First-principles data

1. (111)-oriented CuNiFeGe₂ surface (Pmma, #51): r²SCAN surface formation energy 1.42 J m-2
2. Ca2Pd3Cu (R-3m), (20-25) surface: r2SCAN+rVV10 surface formation energy 1.36 J m-2